Within r²SCAN, Ag3Zn2 in C2/m is found to have a lightness in the CIE L*a*b* color space of 89, a CIELAB a* of 6, a b* of 8 and a CIELAB chroma C* of 10.
V2RuB2 in P4/mbm was studied in r²SCAN, where its lightness in the CIE L*a*b* color space equals 78, its CIELAB a* equals 1, its b* equals -4 and its CIELAB chroma C* equals 4.